Formula; Symmetry; Case; Functional; Result
Hf2Au3Ga3 intermetallic; #38; -; GGA-PBE; density of states within about 0.2 eV of the Fermi energy 0.499 states/eV per atom
IrCo5; Amm2; +1% biaxial strain in the (100) plane; GGA-PBE; "density of states within about 0.2 eV of the Fermi energy 1.100 states/eV per atom; near-EF spin polarization -26.73 %; max. atomic spin moment ms 1.768 μ_B; strain energy Es 3.134 meV atom⁻¹; mean in-plane stress σ∥ (positive = tensile) 4.403 GPa"
ZrNI; R-3m; -1.5% biaxial strain in the (0001) plane; HSE; calculated energy gap 1.38 eV
PbGe2C; #156; pressurized to 1 GPa; rev-vdW-DF2; density of states within about 0.2 eV of the Fermi energy 0.499 states/eV per atom